Formula  Space group  Case  Theory  Remark  Highest zone-center phonon [cm⁻¹]
orthorhombic ordered LaPtSb0.25As0.75  #44  -  PBEsol  without LO-TO splitting  232
tetragonal ordered SrSe0.8Te0.2  #87  -  r2SCAN  without LO-TO splitting  168
NiCuN  P4/nmm  at 12 GPa  r2SCAN  without LO-TO splitting  560
tetragonal Au2CdGeTe4  #121  -  PBEsol  without LO-TO splitting  205
trigonal MgPd3Ag2  #164  -  r2SCAN  without LO-TO splitting  244
orthorhombic Rb2Se  #43  constrained to the Cs2Se lattice  r2SCAN  without LO-TO splitting  99
tetragonal RuPdNi2  #123  constrained to the MnPdNi2 lattice  PBEsol  without LO-TO splitting  266
rhombohedral Ti3Mo2  #166  (0001)-plane biaxial strain: +1%  r2SCAN  without LO-TO splitting  250
rhombohedral In2B5N6P  #160  constrained to the Ga2B5N6P lattice  r2SCAN  without LO-TO splitting  1424
monoclinic ordered KNa0.5Li0.5ZnO2  #8  constrained to the Rb2NaLiZn2O4 lattice  PBEsol  without LO-TO splitting  587
rhombohedral Ga3VO7  #160  (11-20)-plane biaxial strain: +2%  PBEsol  without LO-TO splitting  985
rhombohedral Ga5P4Bi  #160  -  r2SCAN  without LO-TO splitting  369
Cs2BaCd2Se4  C2/m  +1.2% uniaxial strain along [100]  r2SCAN  without LO-TO splitting  193
trigonal In4N2PSb  #156  constrained to the In4N2PAs lattice  PET-OMat-S (machine-learned potential)  without LO-TO splitting  495
orthorhombic Rb2AuI  #63  -  CAM-B3LYP  without LO-TO splitting  85
cubic ZrAl7  #225  -  HSE06  without LO-TO splitting  348
orthorhombic V5Pd  #65  -2.25% uniaxial deformation along [001], cell otherwise fixed  PBEsol  without LO-TO splitting  301
trigonal Li3ScAs2  #164  -  r2SCAN  without LO-TO splitting  476
monoclinic BaGeAs2O8  #12  -  PBEsol  without LO-TO splitting  897
enargite Cu3AsS4  -  -  PBEsol  without LO-TO splitting  344
TiMo2Mn  F-43m  -  MACE-MPA-0 (machine-learned potential)  without LO-TO splitting  255
rhombohedral CuGeAsSe  #160  -  PBEsol  without LO-TO splitting  279
tetragonal GaAl4N2P3  #119  (001)-plane biaxial strain: +0.8%  PBEsol  without LO-TO splitting  572
rhombohedral BaYbB2O6  #148  -  SevenNet-0 (machine-learned potential)  without LO-TO splitting  1134